Compound; Symmetry; Theory; Result
InAlN2 (010) surface; No. 26; the study of adsorption in HSE06+D4 (starting from r²SCAN's structures); HSE06+D4 adsorption energy of hydrogen -1.41 eV
Pd2P2O7; No. 15; r²SCAN; heat of formation -1.6 eV/atom